Computed values

Compound & Space group & System & Method & Result \\
\hline
monoclinic Zn$_2$Ge$_2$SbAs$_3$ & C2 & - & strained cells' stresses (r2SCAN) & P-wave modulus (AMSET input) 118 GPa \\
trigonal ZrTa$_2$C$_3$ (zirconium tantalum carbide) & P$\bar{3}$m1 & (10$\bar{1}$2) face & DFT (r2SCAN) & E$_{vac}$ − E$_F$ 3.36 eV \\